Simulation summary

C15H15F2N3O4S (P-1) by r2SCAN+rVV10 -> m$_{h}$* (20° from b*) 6.3 mₑ, hole effective mass m$_{h}$* at 10° to the [10$\bar{1}$] axis 8.7 mₑ, hole effective mass m$_{h}$* at 14° to the [111] axis 36 mₑ
rhombohedral GaZn$_{3}$Sc$_{4}$ (R$\bar{3}$m) by r2SCAN meta-GGA -> DOS(E$_{F}$) 0.75 per eV per atom
monoclinic Zn$_{2}$GeSiN$_{4}$ (P2$_{1}$) by r2SCAN meta-GGA -> ⟨V$_{Bader}$⟩(Zn) 10.3 Å3, ⟨V$_{Bader}$⟩(Ge) 8.4 Å3, ⟨V$_{Bader}$⟩(Si) 3.3 Å3, ⟨V$_{Bader}$⟩(N) 13.5 Å3
BaRu2AsP (I4mm) by r2SCAN meta-GGA -> single-crystal elastic constant C11 190 GPa, single-crystal elastic constant C12 83.1 GPa, single-crystal elastic constant C13 58.7 GPa, single-crystal elastic constant C33 97.9 GPa, single-crystal elastic constant C44 33.2 GPa, single-crystal elastic constant C66 98.3 GPa
tetragonal PdNbZr (P4/nmm) by r2SCAN meta-GGA (remark: metallic, and in good metals electrons carry most of the heat) -> B/G ratio 2.87, longitudinal sound velocity v$_{L}$ 4.94 km s⁻¹, transverse sound velocity 2.41 km s⁻¹, average elastic wave velocity v$_{m}$ 2.71 km s⁻¹, θ$_{D}$ 305 K, minimal lattice thermal conductivity (k$_{min}$) 0.78 W/mK
tetragonal Ga$_{4}$Au$_{3}$NiY$_{2}$ (P$\bar{4}$m2) by r2SCAN meta-GGA -> N_4d(E$_{F}$) of Y in states/(eV·Y atom) 0.81, N_3d(E$_{F}$) of Ni in states/(eV·Ni atom) 0.88, N_5d(E$_{F}$) of Au in states/(eV·Au atom) 0.11, N_4s(E$_{F}$) of Ga in states/(eV·Ga atom) 0.040, N_4p(E$_{F}$) of Ga in states/(eV·Ga atom) 0.40
tetragonal InCu$_{2}$BS$_{4}$ (I$\bar{4}$) by r2SCAN meta-GGA -> electron DOS effective mass 0.24 mₑ, effective density of states in the conduction band at 300 K 2.9e+18 cm^-3, gap to the next-higher conduction band 0.78 eV, hole effective mass 1.4 mₑ, valence-band density-of-states effective mass 7.7 mₑ, effective density of states in the valence band at 300 K 5.4e+20 cm^-3
cubic MoSBr (F$\bar{4}$3m) by r2SCAN meta-GGA -> linear pressure coefficient of E$_{g}$ 32.9 meV/GPa, computed ∂E$_{g}$/∂(ln V) -1.92 eV, computed a$_{V}$ (lowest direct gap) -1.60 eV, incompressibility K 58.4 GPa
tetragonal Ca1 Co1 Fe1 Si2 (No. 119) by r2SCAN meta-GGA -> N_3d(E$_{F}$) of Ca in states/(eV·Ca atom) 0.24, N_3d(E$_{F}$) of Fe in states/(eV·Fe atom) 1.09, N_3d(E$_{F}$) of Co in states/(eV·Co atom) 0.55, N_3p(E$_{F}$) of Si in states/(eV·Si atom) 0.17
tetragonal Fe$_{4}$S$_{5}$ (P4/n) by HSE06 hybrid DFT -> computed band gap E$_{g}$ 2.3 eV
C6H3ClN2O5 (P21) by r2SCAN+rVV10 -> minimum H–O interatomic distance 1.00 Å, minimum C–H interatomic distance 1.08 Å, minimum O–N interatomic distance 1.22 Å, minimum C–O interatomic distance 1.31 Å, C–C nearest-neighbor distance 1.38 Å, minimum C–Cl interatomic distance 1.72 Å
monoclinic Y$_{3}$PO$_{3}$ (C2/m) by r2SCAN meta-GGA -> B/G ratio 2.92, longitudinal sound velocity v$_{L}$ 5.75 km s⁻¹, transverse sound velocity 2.79 km s⁻¹, average elastic wave velocity v$_{m}$ 3.13 km s⁻¹, θ$_{D}$ 362 K, minimal lattice thermal conductivity (k$_{min}$) 0.95 W/mK